* CsRb2YI6 (R3): SOGGA elastic constant C33 8.53 GPa, elastic constant C44 3.89 GPa, Hill-averaged Poisson ratio 0.369, aggregate compressional wave velocity V_P 1.851 km/s, polycrystalline transverse sound velocity 0.843 km/s, Debye temperature Θ_D from the average sound velocity 75.96 K
* Au2InSnSb2 (R3m): DFT (PBEsol) elastic constant C33 83.96 GPa, elastic constant C44 11.82 GPa, Hill-averaged Poisson ratio 0.456, aggregate compressional wave velocity V_P 3.038 km/s, polycrystalline transverse sound velocity 0.864 km/s, Debye temperature Θ_D from the average sound velocity 100.4 K
* Ta4Pt (I4/m): DFT (PBEsol) elastic constant C33 308.0 GPa, elastic constant C44 90.24 GPa, Hill-averaged Poisson ratio 0.340, aggregate compressional wave velocity V_P 4.361 km/s, polycrystalline transverse sound velocity 2.149 km/s, Debye temperature Θ_D from the average sound velocity 279.1 K
* rutile MgF2 (P42/mnm): r2SCAN meta-GGA elastic constant C33 216.8 GPa, elastic constant C44 58.85 GPa, Hill-averaged Poisson ratio 0.280, aggregate compressional wave velocity V_P 7.606 km/s, polycrystalline transverse sound velocity 4.206 km/s, Debye temperature Θ_D from the average sound velocity 632.6 K; vs experiment: C33 = 201 GPa (single crystal), C44 = 56.7 GPa (sellaite, single crystal), Poisson's ratio = 0.269, longitudinal speed of sound = 7.4 km/s (rutile, polycrystal), transverse speed of sound = 4.14 km/s (rutile, polycrystal), Debye temperature = 535 K (tetragonal, single crystal)
* Hf3Zn2In (P4/mmm): DFT (PBEsol) elastic constant C33 156.6 GPa, elastic constant C44 78.66 GPa, Drude ħω_p (rms average over x, y and z) 4.373 eV, ω_p (basal plane) 4.813 eV, unscreened plasma frequency along c 3.322 eV, orientationally averaged ρλ figure of merit 11.92 10⁻¹⁶ Ω m²
* ZrRuGa (P-62m): DFT (PBEsol) elastic constant C33 243.2 GPa, elastic constant C44 123.5 GPa, Hill-averaged Poisson ratio 0.280, aggregate compressional wave velocity V_P 5.877 km/s, polycrystalline transverse sound velocity 3.251 km/s, Debye temperature Θ_D from the average sound velocity 426.8 K
* CsRbCd2Bi2 (P4mm): DFT (PBEsol) elastic constant C33 22.10 GPa, elastic constant C44 5.80 GPa, Hill-averaged Poisson ratio 0.277, aggregate compressional wave velocity V_P 2.135 km/s, polycrystalline transverse sound velocity 1.185 km/s, Debye temperature Θ_D from the average sound velocity 118.5 K
* Ba2RuRhPb2 (P-4m2): r2SCAN meta-GGA elastic constant C33 38.22 GPa, elastic constant C44 10.40 GPa, Hill-averaged Poisson ratio 0.276, aggregate compressional wave velocity V_P 2.738 km/s, polycrystalline transverse sound velocity 1.524 km/s, Debye temperature Θ_D from the average sound velocity 162.8 K
* Pt2ZrS4Te2 (P3m1): rVV10 elastic constant C33 39.47 GPa, elastic constant C44 18.79 GPa, Hill-averaged Poisson ratio 0.244
* CaMgAu2Al (I-4m2): DFT (PBEsol) elastic constant C33 119.6 GPa, elastic constant C44 23.51 GPa, Drude ħω_p (rms average over x, y and z) 5.966 eV, ω_p (basal plane) 6.161 eV, unscreened plasma frequency along c 5.555 eV, orientationally averaged ρλ figure of merit 11.01 10⁻¹⁶ Ω m²
* Sn2PtS6 (P-31m): rVV10 elastic constant C33 30.54 GPa, elastic constant C44 7.93 GPa, highest Gamma-point phonon wavenumber of the calculated cell 311.8 cm^-1, Hill-averaged Poisson ratio 0.263
* Cs6OTe2 (P-3m1): DFT (PBEsol) elastic constant C33 22.42 GPa, elastic constant C44 5.46 GPa, Hill-averaged Poisson ratio 0.277, aggregate compressional wave velocity V_P 2.237 km/s, polycrystalline transverse sound velocity 1.242 km/s, Debye temperature Θ_D from the average sound velocity 119.7 K
* K2TeO4 (I-42m): DFT (PBEsol) elastic constant C33 17.45 GPa, elastic constant C44 3.18 GPa, Hill-averaged Poisson ratio 0.402, aggregate compressional wave velocity V_P 3.050 km/s, polycrystalline transverse sound velocity 1.237 km/s, Debye temperature Θ_D from the average sound velocity 140.6 K
* LaSr4 (R-3m): HSE06 hybrid DFT elastic constant C33 35.62 GPa, elastic constant C44 7.67 GPa, Hill-averaged Poisson ratio 0.236, aggregate compressional wave velocity V_P 2.910 km/s, polycrystalline transverse sound velocity 1.711 km/s, Debye temperature Θ_D from the average sound velocity 152.1 K
* Ca2RuNiGe2 (P-4m2): DFT (PBEsol) elastic constant C33 66.59 GPa, elastic constant C44 39.77 GPa, Drude ħω_p (rms average over x, y and z) 3.441 eV, ω_p (basal plane) 3.390 eV, unscreened plasma frequency along c 3.540 eV, orientationally averaged ρλ figure of merit 16.50 10⁻¹⁶ Ω m²
* Ti3PtZn2 (P4mm): r2SCAN meta-GGA elastic constant C33 189.9 GPa, elastic constant C44 104.2 GPa, Hill-averaged Poisson ratio 0.300
* CrCu5 (P4/mmm): DFT (PBEsol) (remark: not the ground state; doubtful) elastic constant C33 253.3 GPa, elastic constant C44 101.7 GPa, Hill-averaged Poisson ratio 0.341, aggregate compressional wave velocity V_P 5.498 km/s, polycrystalline transverse sound velocity 2.700 km/s, Debye temperature Θ_D from the average sound velocity 402.6 K
* MgPt4PdSb (P4/mmm): DFT (PBEsol) elastic constant C33 248.1 GPa, elastic constant C44 82.56 GPa, Hill-averaged Poisson ratio 0.331, aggregate compressional wave velocity V_P 4.370 km/s, polycrystalline transverse sound velocity 2.198 km/s, Debye temperature Θ_D from the average sound velocity 287.4 K
* RbAgS (P4/nmm): DFT (PBEsol) elastic constant C33 42.20 GPa, elastic constant C44 12.54 GPa, Hill-averaged Poisson ratio 0.291, aggregate compressional wave velocity V_P 3.143 km/s, polycrystalline transverse sound velocity 1.705 km/s, Debye temperature Θ_D from the average sound velocity 195.1 K
* CaZn3Al4 (P4/mmm): DFT (PBEsol) elastic constant C33 113.9 GPa, elastic constant C44 48.79 GPa, Hill-averaged Poisson ratio 0.262, aggregate compressional wave velocity V_P 5.608 km/s, polycrystalline transverse sound velocity 3.184 km/s, Debye temperature Θ_D from the average sound velocity 400.6 K
* LaCuAl6 (P4/mmm): DFT (PBEsol) elastic constant C33 150.9 GPa, elastic constant C44 55.01 GPa, Hill-averaged Poisson ratio 0.271, aggregate compressional wave velocity V_P 5.945 km/s, polycrystalline transverse sound velocity 3.330 km/s, Debye temperature Θ_D from the average sound velocity 414.1 K
* TiNbRuAl5 (P4/mmm): DFT (PBEsol) elastic constant C33 213.4 GPa, elastic constant C44 88.33 GPa, Hill-averaged Poisson ratio 0.290, aggregate compressional wave velocity V_P 6.732 km/s, polycrystalline transverse sound velocity 3.662 km/s, Debye temperature Θ_D from the average sound velocity 491.4 K
* Ag2CaPbBr6 (R3): DFT (PBEsol) elastic constant C33 41.74 GPa, elastic constant C44 7.77 GPa, Hill-averaged Poisson ratio 0.411, aggregate compressional wave velocity V_P 2.802 km/s, polycrystalline transverse sound velocity 1.091 km/s, Debye temperature Θ_D from the average sound velocity 119.1 K
* Ti2Si3C5 (P3m1): DFT (PBEsol) elastic constant C33 358.4 GPa, elastic constant C44 55.46 GPa, Hill-averaged Poisson ratio 0.302, aggregate compressional wave velocity V_P 9.481 km/s, polycrystalline transverse sound velocity 5.049 km/s, Debye temperature Θ_D from the average sound velocity 748.1 K
* CaLa2Zn3 (P4/mmm): DFT (PBEsol) elastic constant C33 70.13 GPa, elastic constant C44 32.71 GPa, Hill-averaged Poisson ratio 0.258, aggregate compressional wave velocity V_P 3.726 km/s, polycrystalline transverse sound velocity 2.129 km/s, Debye temperature Θ_D from the average sound velocity 241.7 K
* In2BNAs2 (P3m1): DFT (PBEsol) elastic constant C33 186.6 GPa, elastic constant C44 19.90 GPa, Hill-averaged Poisson ratio 0.345, aggregate compressional wave velocity V_P 4.463 km/s, polycrystalline transverse sound velocity 2.172 km/s, Debye temperature Θ_D from the average sound velocity 273.5 K
* Y2Ag2Te (P-6m2): DFT (PBEsol) elastic constant C33 78.57 GPa, elastic constant C44 11.02 GPa, Hill-averaged Poisson ratio 0.420, aggregate compressional wave velocity V_P 3.550 km/s, polycrystalline transverse sound velocity 1.319 km/s, Debye temperature Θ_D from the average sound velocity 151.4 K
* NaPtAgGe2 (I-4m2): r2SCAN meta-GGA elastic constant C33 118.3 GPa, elastic constant C44 18.01 GPa, Hill-averaged Poisson ratio 0.397, aggregate compressional wave velocity V_P 3.472 km/s, polycrystalline transverse sound velocity 1.436 km/s, Debye temperature Θ_D from the average sound velocity 179.9 K
* NbCo3Al2 (P4/mmm): HSEsol elastic constant C33 388.6 GPa, elastic constant C44 148.9 GPa, Hill-averaged Poisson ratio 0.254, aggregate compressional wave velocity V_P 7.266 km/s, polycrystalline transverse sound velocity 4.173 km/s, Debye temperature Θ_D from the average sound velocity 608.1 K
* BaRuRhP2 (I-4m2): HSE06 hybrid DFT elastic constant C33 127.1 GPa, elastic constant C44 32.66 GPa, Hill-averaged Poisson ratio 0.261, aggregate compressional wave velocity V_P 5.115 km/s, polycrystalline transverse sound velocity 2.908 km/s, Debye temperature Θ_D from the average sound velocity 356.7 K
* Hf5Ni3 (P4/mmm): r2SCAN meta-GGA elastic constant C33 191.4 GPa, elastic constant C44 42.09 GPa, Hill-averaged Poisson ratio 0.345, aggregate compressional wave velocity V_P 4.042 km/s, polycrystalline transverse sound velocity 1.966 km/s, Debye temperature Θ_D from the average sound velocity 253.9 K
* Rb2CaMgAs2 (P-4m2): DFT (PBEsol) elastic constant C33 37.55 GPa, elastic constant C44 9.93 GPa, Hill-averaged Poisson ratio 0.254, aggregate compressional wave velocity V_P 3.587 km/s, polycrystalline transverse sound velocity 2.060 km/s, Debye temperature Θ_D from the average sound velocity 217.2 K